1. Cu$_7$Al$_3$(100) (C2/m), 6.4 Å film: r2SCAN+D4 surface energy 2.01 J/m²
2. CdHg$_2$Zn$_2$S$_5$ (R3m): HSEsol+SOC calculated smallest direct gap 1.136 eV, hole mass (harmonic mean over directions) 0.350 m_e
3. Mg2Pb3S3Se2 (R3m): rVV10 (remark: doubtful: it includes the strain energy of another functional's geometry) formation energy -0.91 eV per atom
4. Pd$_6$CuAl$_2$(100) (Fmmm), 6.0 Å film: r2SCAN meta-GGA (remark: doubtful) density of states within about 0.2 eV of the Fermi level 0.361 states/eV per atom